Computed values

At the r2SCAN on HSE06 geometries level, the (Nb_Hf + H_i) complex in m-HfO2 (charge +1, spin 1/2, about C1 symmetry, nucleus: O with 1 Nb at 2.15 Å and 3 Hf at 2.16 to 2.24 Å, 2.15 Å from the atom with the most spin) shows a C_Q(¹⁷O) of 0.99 MHz and a Voronoi atomic spin population ρ of 0.022 electrons.

At the r2SCAN on HSE06 geometries level, Al on Zr's site next to N on O's site in monoclinic ZrO2 [P21/c] (charge +3, spin 1/2, on the O site with 3 Zr at a mean 2.09 Å, about C1 symmetry, nucleus: O with 1 Al at 1.84 Å and 3 Zr at 2.21 to 2.28 Å, 2.63 Å from the atom with the most spin) (remark: the sign means little, as η is near 1) shows a C_Q(¹⁷O) of 0.90 MHz.

According to r2SCAN on HSE06 geometries, the (F_O + Mg_Ti) complex in anatase TiO2 (charge 0, spin 1/2, about C2v symmetry, nucleus: O with 3 Ti at 1.92 to 2.00 Å, 2.7 Å from the atom with the most spin, mean of 4 alike) (remark: this charge is never the stable one) has a C_Q(¹⁷O) of -1.01 MHz and a Voronoi atomic spin population ρ of 0.046 electrons.

According to r2SCAN on HSE06 geometries, the (C_N + C_N) complex in Si2N2O [Cmc21, No. 36] (charge -1, spin 1/2, about C1 symmetry, nucleus: O with 2 Si at 1.61 to 1.63 Å, 2.79 Å from the atom with the most spin) has a C_Q(¹⁷O) of -4.97 MHz and a Voronoi atomic spin population ρ of 0.013 electrons.

According to r2SCAN on HSE06 geometries, Ge on Hf's site in HfSiO4 [I41/amd] (charge +1, spin 1/2, about C1 symmetry, nucleus: O with 1 Si at 1.57 Å and 1 Hf at 2.08 Å, 2.56 Å from the atom with the most spin) (remark: the sign means little, as η is near 1) has a C_Q(¹⁷O) of -2.70 MHz.

At the r2SCAN on HSE06 geometries level, the (Al_Si + Va_O) complex in zircon-type ZrSiO4 (charge 0, spin 1/2, about Cs symmetry, nucleus: O with 1 Al at 1.71 Å and 2 Zr at 2.12 to 2.14 Å, 1.71 Å from the atom with the most spin) (remark: the sign means little, as η is near 1) shows a C_Q(¹⁷O) of -2.22 MHz.

According to r2SCAN on HSE06 geometries, the (Al_Ge + Al_Ge) complex in rutile GeO2 (charge -1, spin 1/2, about Cs symmetry, nucleus: O with 2 Ge at 1.86 to 1.87 Å and 1 Al at 1.87 Å, 2.65 Å from the atom with the most spin, mean of 2 alike) has a C_Q(¹⁷O) of 5.85 MHz and a Voronoi atomic spin population ρ of 0.038 electrons.

According to r2SCAN on HSE06 geometries, the (C_Al + Ga_Al) complex in alpha-Al2O3 (charge 0, spin 1/2, about C1 symmetry, nucleus: O with 1 C at 1.39 Å and 3 Al at 1.96 to 2.17 Å, 1.39 Å from the atom with the most spin) (remark: this charge is never the stable one) has a C_Q(¹⁷O) of -9.06 MHz and a Voronoi atomic spin population ρ of 0.064 electrons.

At the r2SCAN on HSE06 geometries level, the (Fe_Ga + Zn_Ga) complex in β-Ga2O3 [C2/m, No. 12] (charge 0, spin 2, on the Ga site with 4 O at a mean 1.84 Å and the Ga site with 6 O at a mean 2.00 Å, about C1 symmetry, nucleus: O with 2 Ga at 1.85 to 1.86 Å and 1 Fe at 1.92 Å, 1.92 Å from the atom with the most spin) shows a C_Q(¹⁷O) of 6.18 MHz and a Voronoi atomic spin population ρ of 0.093 electrons.

At the r2SCAN on HSE06 geometries level, C on O's site next to interstitial Na in α-quartz SiO2 [P3221] (charge 0, spin 1/2, about C1 symmetry, nucleus: O with 2 Si at 1.61 to 1.62 Å, 2.8 Å from the atom with the most spin) shows a C_Q(¹⁷O) of -4.96 MHz and a Voronoi atomic spin population ρ of 0.026 electrons.

At the r2SCAN on HSE06 geometries level, Br_O in bixbyite In2O3 (charge +2, spin 1/2, about C1 symmetry, nucleus: O with 4 In at 2.27 to 2.54 Å and 1 Br at 2.36 Å, with the most spin) shows a C_Q(¹⁷O) of -9.11 MHz and a Voronoi atomic spin population ρ of 0.565 electrons.

At the DD-PBE0 on HSE06 geometries level, Zn_Ti in antiferrodistortive TiSrO3 (charge -1, spin 1/2, about C1 symmetry, nucleus: O with 2 Ti at 1.89 to 2.08 Å and 3 Sr at 2.70 to 2.79 Å, 5.1 Å from the atom with the most spin) (remark: this charge is never the stable one; some of the distortion may be the host's own; the sign means little, as η is near 1) shows a C_Q(¹⁷O) of 1.13 MHz.

At the r2SCAN on HSE06 geometries level, the (Ag_Zn + Va_O) complex in zincite (ZnO) (charge 0, spin 1/2, about Cs symmetry, nucleus: O with 4 Zn at 1.94 to 2.01 Å, 4.06 Å from the atom with the most spin, mean of 2 alike) (remark: this charge is never the stable one) shows a C_Q(¹⁷O) of -0.76 MHz and a Voronoi atomic spin population ρ of 0.027 electrons.

According to r2SCAN on HSE06 geometries, the (F_O + Y_Hf) complex in ordered Hf0.5Zr0.5O2 [Pc, No. 7] (polar orthorhombic phase, Hf and Zr in alternate (001) planes, charge +1, spin 1/2, on the O site with 2 Hf and 1 Zr at a mean 2.11 Å, about C1 symmetry, nucleus: O with 2 Zr at 2.09 to 2.16 Å and 1 Hf at 2.16 Å, 2.73 Å from the atom with the most spin) (remark: a lower, rearranged state exists) has a C_Q(¹⁷O) of 0.86 MHz and a Voronoi atomic spin population ρ of 0.051 electrons.

At the r2SCAN on HSE06 geometries level, Ge on Y's site next to N on O's site in cubic Y2O3 [Ia-3] (charge -1, spin 1/2, on the Y site with 6 O at a mean 2.28 Å, about C1 symmetry, nucleus: O with 3 Y at 2.15 to 2.21 Å, 2.84 Å from the atom with the most spin) (remark: this charge is never the stable one) shows a C_Q(¹⁷O) of 0.93 MHz and a Voronoi atomic spin population ρ of 0.019 electrons.

According to r2SCAN on HSE06 geometries, S_O in rock salt MgO (charge +3, spin 1/2, about C1 symmetry, nucleus: O with 6 Mg at 2.07 to 2.14 Å, 5.51 Å from the atom with the most spin) (remark: this charge is never the stable one) has a C_Q(¹⁷O) of -0.69 MHz and a Voronoi atomic spin population ρ of 0.027 electrons.

According to r2SCAN on HSE06 geometries, the (N_O + N_O) complex in A-La2O3 (charge +3, spin 1/2, on the O site with 4 La at a mean 2.39 Å and the O site with 4 La at a mean 2.39 Å, about Ci symmetry, nucleus: O with 6 La at 2.35 to 2.87 Å, 4.58 Å from the atom with the most spin, mean of 2 alike) has a C_Q(¹⁷O) of 1.27 MHz and a Voronoi atomic spin population ρ of 0.004 electrons.

According to r2SCAN on HSE06 geometries, the (Al_Zn + Li_Zn) complex in ZnGaInO4 [P2/m, No. 10] (Ga and Zn ordered in rows, charge +1, spin 1/2, about C1 symmetry, nucleus: O with 2 Ga at 1.85 to 2.12 Å and 2 Zn at 2.06 to 2.08 Å, 2.6 Å from the atom with the most spin) has a C_Q(¹⁷O) of -3.08 MHz and a Voronoi atomic spin population ρ of 0.092 electrons.